* hexagonal FrYS2 (P6_3/mmc, no. 194): hybrid DFT (HSE06) calculated band gap 3.0 eV
* monoclinic Ag6TeS2 (C2/c, no. 15): DFT (r2SCAN) electrons per atom (filled shells, Ag 4d) 9.8, band centre from the valence band top (filled shells, Ag 4d) -4.20 eV, electrons per atom (filled shells, Te 5s) 1.9, band centre from the valence band top (filled shells, Te 5s) -11.54 eV, electrons per atom (filled shells, Te 5p) 4.7, band centre from the valence band top (filled shells, Te 5p) -3.00 eV
* Y5Rh2Pt2 (Cmce): DFT (r2SCAN) absorption of a small sphere in water (400 to 700 nm) 15 μm²/μm³, absorption of a small sphere in water (700 to 1350 nm) 4.7 μm²/μm³
* trigonal Ta3SeIBr6 (P3m1, no. 156): r²SCAN+rVV10 shifted to the HSE06 gap refractive index at 589 nm (across c) 2.29, refractive index at 589 nm (along c) 2.83